Simulation summary

Compound & Space group & System & Theory & m_loc(Fe), q = -2, PAW-sphere projection [Bohr magnetons] & m_loc(Fe), q = -3, PAW-sphere projection [Bohr magnetons] \\
\hline
ferroelectric LiTaO3 & R3c & Fe on Ta's site & r2SCAN & 4.11 & 3.63 \\